r2SCAN run on hexagonal TiCu2 intermetallic (space group P6_3/mmc, No. 194) finished: density of states within about 0.4 eV of the Fermi level = 0.746 states/eV per atom, spin polarisation near the Fermi level = 18.35 %, largest spin moment on one atom = 1.279 μB
r²SCAN+D3(BJ) run on Ga5Al3P8 (space group Cm), neutral P vacancy (site 5 of 8), 32-atom cell, from the pure elements finished: defect formation energy = 3.71 eV
r2SCAN run on monoclinic FeSbSe (space group P2_1/c, No. 14) finished: calculated band gap = 0.71 eV
LDA run on monoclinic BaCaZn intermetallic (space group C2/m, No. 12) finished: density of states within about 0.2 eV of the Fermi level = 1.115 states/eV per atom